r2SCAN gives S migration by the interstitial mechanism in Ir (space group Fm-3m) (at the highest saddle for diffusion in three dimensions, S next to 4 Ir) a minimum S-Ir distance of 2.02 Å, a d(S–nearest ideal Ir site) of 1.58 Å and a sulfur hopping distance of 1.67 Å.